DFT results

formula; symmetry; system; method; remark; vacuum work function [eV]; measured
NbS2; -; neutral S vacancy in a sheet, 36-atom cell; r²SCAN; -; 5.97; -
tetragonal copper arsenide (Cu2As); P4/nmm, tetragonal; (100) face, film 5.6 angstroms in thickness; PBEsol; -; 4.82; -
cubic nickel disilicide(111) slab; Fm-3m, cubic; film 9.3 angstroms in thickness; PBEsol; -; 4.53; NiSi2 (Fm-3m): work function 5.03 eV
CoPdSi2; P21; (001) surface, 9.2 Å film; r²SCAN; -; 4.80; -
monoclinic GeCSi6(010) slab; Cm, monoclinic; film 7.4 angstroms in thickness; PBEsol; -; 4.82; -
orthorhombic intermetallic FePdNi(010) slab; Imm2, orthorhombic; film 3.5 angstroms in thickness; LDA; -; 4.97; -
rhombohedral BaSnPCl; R3m, rhombohedral; two-dimensional structure, 4 monolayers; rev-vdW-DF2; doubtful; 3.64; -
rhombohedral lithium iron germanide (LiFe6Ge4); R-3m, rhombohedral; (10-11) face, film 8.4 angstroms in thickness; PBEsol; not the ground state; 3.75; -
orthorhombic intermetallic TiCu2(001) slab; Cmcm, orthorhombic; film 8.7 angstroms in thickness; PBEsol; -; 4.62; -
ReTe2; Pa-3; (110) surface, 9.2 Å film; optB86b-vdW; -; 4.66; -
WReS4; Cm; sheet, 2 layers; LDA; -; 4.52; -
C11b niobium disilicide(001) slab; -; film 12.2 angstroms in thickness; LDA; -; 4.37; NbSi2 (P6222): work function 4.2 eV